Computed values

We ran r2SCAN on PBEsol geometries on randomly placed interstitial C atoms in CoSi2 (space group Fm-3m) (2.9 per 100 lattice sites, begun on the site that a DFT search chose) (remark: the interstitials may not be on their most stable site) and found that its N(EF) is 0.28 states/(eV atom).

We ran PBEsol + non-self-consistent spin-orbit coupling on rescaled r2SCAN geometries on an unsupported Ø 1.52 nm nanowire with [100] axial orientation, made of cubic Nb (space group Im-3m, cubic) (33 atoms/cell) (remark: functionals differ widely on its moments; its moments gain little, and may vanish with more k-points) and found that its N(EF) is 1.40 states/(eV atom).

When an unsupported Ø 0.47 nm nanowire with [2-1-10] axial orientation, made of hexagonal Pd2Si (space group P-62m, hexagonal) (modeled as a periodic Pd5Si3 cell of 8 atoms) is calculated with RPBE on rescaled r2SCAN geometries (remark: partly reconstructed from the ideal cut; functionals differ widely on its moments), the N(EF) is 0.649 states/(eV atom).

We ran RPBE on rescaled r2SCAN geometries on a substrate-free layer, 0.78 nm thick, parallel to the (111) plane of cubic AlRu (space group Pm-3m, cubic) (9 atomic layers thick, Al-terminated top and bottom, top side covered with 6.5 ordered F adatoms per nm²) and found that its N(EF) per atom of the conductor is 0.631 states/(eV atom).

When a substrate-free layer, 2.28 nm thick, parallel to the (001) plane of tetragonal PTa (space group I4_1md, tetragonal) (thickness: 16 atomic layers, surfaces: nonequivalent, top termination: Ta) is calculated with RPBE on rescaled r2SCAN geometries (remark: functionals differ widely on its moments), the N(EF) is 0.286 states/(eV atom).

When randomly placed interstitial O atoms in NiSi2 (space group Fm-3m) (2.9 per 100 lattice sites) is calculated with DFT-PBEsol, the N(EF) is 0.29 states/(eV atom).

When a substrate-free layer, 3.05 nm thick, parallel to the (110) plane of cubic Ag (space group Fm-3m, cubic) (21-layer slab) is calculated with DFT-r2SCAN, the N(EF) is 0.275 states/(eV atom).

We ran DFT-PBEsol on a random distribution of interstitial nitrogen in cubic Al (space group Fm-3m, cubic) (c = 5.8/100 per lattice site) and found that its N(EF) is 0.38 states/(eV atom).

When an unsupported Ø 1.46 nm nanowire with [100] axial orientation, made of cubic AlRh (space group Pm-3m, cubic) (modeled as a periodic Al19Rh19 cell of 38 atoms) is calculated with DFT-r2SCAN, the N(EF) is 0.206 states/(eV atom).

When a substrate-free layer, 1.87 nm thick, parallel to the (101) plane of tetragonal Al2Cu (space group I4/mcm, tetragonal) (30 atomic planes, both surfaces ending in Al 0.34 Å above the adjacent Cu plane as cut) is calculated with DFT-r2SCAN, the N(EF) is 0.336 states/(eV atom).

We ran PBEsol + non-self-consistent spin-orbit coupling on rescaled r2SCAN geometries on an unsupported Ø 1.24 nm nanowire with [111] axial orientation, made of cubic Ta (space group Im-3m, cubic) (19 atoms/cell) (remark: functionals differ widely on its moments) and found that its N(EF) is 1.55 states/(eV atom).

When an unsupported Ø 0.95 nm nanowire with [010] axial orientation, made of orthorhombic Si2Ti (space group Fddd, orthorhombic) (axes chosen so that a < b < c, 42-atom Ti14Si28 repeat unit) is calculated with PBEsol on rescaled r2SCAN geometries (remark: partly reconstructed from the ideal cut), the N(EF) is 0.537 states/(eV atom).

We ran LDA on PBEsol geometries on random substitution of silicon by phosphorus in tetragonal Si2W (space group I4/mmm, tetragonal) (18% of Si sites, equivalent to 12.2 per 100 total lattice sites) and found that its N(EF) is 0.23 states/(eV atom).

We ran DFT-PBEsol on a free-standing 2.2 nm thick (111) film of Co (space group Fm-3m) (11 atomic layers) and found that its N(EF) is 1.19 states/(eV atom).

When a free-standing 0.66 nm thick (111) film of Rh (space group Fm-3m) (3 atomic layers, with 8 Cl atoms/nm² adsorbed in an ordered layer on the top face) is calculated with PBEsol on rescaled r2SCAN geometries, the N(EF) per atom of the conductor is 1.47 states/(eV atom).

When a substrate-free layer, 0.78 nm thick, parallel to the (001) plane of tetragonal MoSi2 (space group I4/mmm, tetragonal) (slab of 6 atomic layers cleaved to leave Si 1.29 Å above the underlying Mo plane on each face, upper face carrying an ordered array of 9.7 Cl adatoms per nm²) is calculated with DFT-r2SCAN, the N(EF) per atom of the conductor is 0.420 states/(eV atom).